First-principles data

[LDA (VWN)] fluorite-type Ga₂Au, +1.5% isotropic strain within the (001) plane: near-Fermi-level density of states (DOS, window half-width ≈ 0.2 eV) = 0.318 states/eV per atom, Fermi velocity averaged over the Fermi surface = 11.02 10⁵ m/s
[r2SCAN] AlCuAgTi (P4mm): near-Fermi-level density of states (DOS, window half-width ≈ 0.2 eV) = 0.638 states/eV per atom, Fermi velocity averaged over the Fermi surface = 4.122 10⁵ m/s
[PBEsol] AlCu₂Ru (Fm3̄m), at the lattice parameters of ZrCu₂Al: near-Fermi-level density of states (DOS, window half-width ≈ 0.2 eV) = 0.719 states/eV per atom, Fermi velocity averaged over the Fermi surface = 3.343 10⁵ m/s, Drude ħω_p (rms average over x, y and z) = 4.290 eV, orientationally averaged ρλ figure of merit = 10.85 10⁻¹⁶ Ω m²
[r2SCAN] Cr3Si-type Nb₃Sb, -1.2% strain applied along the [001] axis (remark: doubtful): near-Fermi-level density of states (DOS, window half-width ≈ 0.2 eV) = 0.429 states/eV per atom
[r2SCAN] VTaC (P3m1): near-Fermi-level density of states (DOS, window half-width ≈ 0.2 eV) = 0.320 states/eV per atom, Fermi velocity averaged over the Fermi surface = 2.939 10⁵ m/s, Hill shear modulus = 126.1 GPa, VRH-averaged elastic modulus E = 323.7 GPa, elastic stiffness coefficient c11 = 470.1 GPa, elastic stiffness coefficient c12 = 154.6 GPa
[r2SCAN] TiCu2Al (Fm-3m): near-Fermi-level density of states (DOS, window half-width ≈ 0.2 eV) = 0.394 states/eV per atom, Fermi velocity averaged over the Fermi surface = 5.396 10⁵ m/s
[PBEsol] Mg2Cd (Fm-3m): near-Fermi-level density of states (DOS, window half-width ≈ 0.2 eV) = 0.489 states/eV per atom, Fermi velocity averaged over the Fermi surface = 9.425 10⁵ m/s, Drude ħω_p (rms average over x, y and z) = 7.168 eV, orientationally averaged ρλ figure of merit = 9.977 10⁻¹⁶ Ω m²
[LDA] alpha-NiS, -1.6% strain applied along the [11̄00] axis: near-Fermi-level density of states (DOS, window half-width ≈ 0.2 eV) = 0.590 states/eV per atom, energy relative to the unstrained structure = 0.978 meV atom⁻¹, σ (uniaxial, tension positive) = -1.535 GPa
[LDA] Ba (Fm-3m): near-Fermi-level density of states (DOS, window half-width ≈ 0.2 eV) = 1.643 states/eV per atom, Fermi velocity averaged over the Fermi surface = 3.391 10⁵ m/s
[PBE] AuAg₃ (Fm3̄m), at the lattice parameters of Li₃Au: near-Fermi-level density of states (DOS, window half-width ≈ 0.2 eV) = 0.251 states/eV per atom, Fermi velocity averaged over the Fermi surface = 13.54 10⁵ m/s
[PBEsol] Nb2TiC3 (P-3m1): near-Fermi-level density of states (DOS, window half-width ≈ 0.2 eV) = 0.334 states/eV per atom, Hill shear modulus = 211.0 GPa, VRH-averaged elastic modulus E = 513.2 GPa, elastic stiffness coefficient c11 = 577.5 GPa, elastic stiffness coefficient c12 = 150.1 GPa, elastic stiffness coefficient c13 = 180.6 GPa
[PBEsol] Al₂La (Fd3̄m), at the lattice parameters of CaAl₂: near-Fermi-level density of states (DOS, window half-width ≈ 0.2 eV) = 0.622 states/eV per atom
[vdW-DF-cx] AlB2-type HfB2 (P6/mmm): near-Fermi-level density of states (DOS, window half-width ≈ 0.2 eV) = 0.099 states/eV per atom, Drude ħω_p (rms average over x, y and z) = 4.665 eV, intraband plasma energy for polarisation parallel to the basal plane = 4.739 eV, c-axis unscreened plasma energy = 4.514 eV, orientationally averaged ρλ figure of merit = 22.12 10⁻¹⁶ Ω m², bulk resistivity × MFP, basal plane = 21.42 10⁻¹⁶ Ω m²
[PBE] SnAgY (P6₃mc): near-Fermi-level density of states (DOS, window half-width ≈ 0.2 eV) = 0.167 states/eV per atom
[PBEsol] L12 Ga₃Sc (Pm3̄m), at the lattice parameters of ScAl₃: near-Fermi-level density of states (DOS, window half-width ≈ 0.2 eV) = 0.414 states/eV per atom, Fermi velocity averaged over the Fermi surface = 6.916 10⁵ m/s
[r2SCAN] Cu₂Ni (Immm): near-Fermi-level density of states (DOS, window half-width ≈ 0.2 eV) = 0.522 states/eV per atom, Fermi velocity averaged over the Fermi surface = 5.063 10⁵ m/s
[PBE] β-Sn, +1.5% isotropic strain within the (001) plane: near-Fermi-level density of states (DOS, window half-width ≈ 0.2 eV) = 0.517 states/eV per atom, Fermi velocity averaged over the Fermi surface = 12.27 10⁵ m/s, energy relative to the unstrained structure = 3.249 meV atom⁻¹, average in-plane stress (tensile positive) = 1.250 GPa, Drude ħω_p (rms average over x, y and z) = 8.827 eV, intraband plasma energy for polarisation parallel to the basal plane = 9.143 eV
[vdW-DF-C09] TaP (P6̄m2): near-Fermi-level density of states (DOS, window half-width ≈ 0.2 eV) = 0.149 states/eV per atom
[r2SCAN] MoB (Cmcm), at the lattice parameters of NbB: near-Fermi-level density of states (DOS, window half-width ≈ 0.2 eV) = 0.499 states/eV per atom, Fermi velocity averaged over the Fermi surface = 5.266 10⁵ m/s, Drude ħω_p (rms average over x, y and z) = 6.181 eV, orientationally averaged ρλ figure of merit = 7.849 10⁻¹⁶ Ω m²
[LDA] WIr2Ag (P4/mmm): near-Fermi-level density of states (DOS, window half-width ≈ 0.2 eV) = 0.791 states/eV per atom, Fermi velocity averaged over the Fermi surface = 5.259 10⁵ m/s
[PBEsol] ordered W₀.₂₅Mo₀.₇₅ (P4/mmm) (remark: doubtful): near-Fermi-level density of states (DOS, window half-width ≈ 0.2 eV) = 0.515 states/eV per atom
[PBEsol+SOC] Ga₃Ta (I4/mmm), (001) in-plane biaxial strain of +2.4%, no out-of-plane cell relaxation: near-Fermi-level density of states (DOS, window half-width ≈ 0.2 eV) = 0.232 states/eV per atom
[r2SCAN] CuAu-type BiNa: near-Fermi-level density of states (DOS, window half-width ≈ 0.2 eV) = 0.333 states/eV per atom, Fermi velocity averaged over the Fermi surface = 12.06 10⁵ m/s
[r2SCAN] Ga₃Pt₂ (P3̄m1), -0.75% isotropic strain within the (0001) plane: near-Fermi-level density of states (DOS, window half-width ≈ 0.2 eV) = 0.221 states/eV per atom, Drude ħω_p (rms average over x, y and z) = 5.523 eV, intraband plasma energy for polarisation parallel to the basal plane = 6.168 eV, c-axis unscreened plasma energy = 3.927 eV, orientationally averaged ρλ figure of merit = 15.53 10⁻¹⁶ Ω m², bulk resistivity × MFP, basal plane = 12.65 10⁻¹⁶ Ω m²